Task: estimate the r²SCAN result for Nb2OF4 (Im-3m).
Answer: V/N 13 Å^3/atom